Within BEEF-vdW on rescaled rev-vdW-DF2 geometries, inward hopping of H at the Ru (10-11) facet (H areal density 1.5 nm⁻², initial state: most stable surface site, final state: most stable subsurface site no deeper than 2.15 Å) (remark: the same calculation in rev-vdW-DF2 missed its lab check) is found to have an effective barrier for the overall process, ZPE not included of 1.50 eV.

The reaction O-AlMeCl* + H2O + H2O → O-AlCl(OH)* + CH4 + H2O (co-reactant's ligand exchange; following O-H* + AlMe2Cl → O-AlMeCl* + CH4; the grafted Al is bonded to one O and one OH of the surface) on α-cristobalite SiO2(101) with 4.9 single silanols per nm² (1.63 nm² cell) was studied in rev-vdW-DF2//r2SCAN+rVV10 (remark: r2SCAN+rVV10 missed its lab check on barriers; the path ends above the lowest product, and the step's own rise may be far lower), where its ΔE‡_overall, largest rise from any state to a subsequent one, desorption step included equals 1.61 eV.